Calculated properties

1. Ba4CaZn (space group P4/mmm): DFT-LDA (remark: doubtful: it includes the strain energy of another functional's geometry) enthalpy of formation 0.01 eV atom⁻¹
2. TiTaN (space group P3m1): PET-OMAD-S (machine-learned potential) enthalpy of formation -1.28 eV atom⁻¹
3. TaWAs2 (space group Amm2): MS-B86bl (remark: doubtful: it includes the strain energy of another functional's geometry) enthalpy of formation -0.16 eV atom⁻¹
4. GaAl2P3 (space group Cc): GGA-PBEsol enthalpy of formation -0.52 eV atom⁻¹
5. In2SSeTe (space group Cm), 2D sheet, 1-layer: HSE06+D3(BJ) (remark: doubtful: it includes the strain energy of another functional's geometry) enthalpy of formation -0.41 eV atom⁻¹
6. ordered Mg0.25Cd0.25Hg0.5Te0.375Se0.625 (space group I4mm): PET-OMat-S (machine-learned potential) enthalpy of formation -0.33 eV atom⁻¹
7. V2MnGeN (space group I4/mcm): r2SCAN meta-GGA (remark: doubtful: it includes the strain energy of another functional's geometry) enthalpy of formation -0.63 eV atom⁻¹
8. Hg3Zn3SeS3Te2 (space group Cm): HSE06 hybrid DFT enthalpy of formation -0.47 eV atom⁻¹